{"formula": "Na₂BaSrAs₂ (sodium barium strontium arsenide)", "sg": "P4̄m2", "xc": "CAM-B3LYP", "energy of mixing from NaSrAs and NaBaAs in the F-43m structure [meV/atom]": 7.518}